{"formula": "monoclinic Zn₄SbPN₆", "sg": "#8", "xc": "r2SCAN", "remark": "doubtful: it includes the strain energy of another functional's geometry", "energy of mixing from Zn2PN3 and Zn2SbN3 in the Cmc21 structure [meV/atom]": 18.82}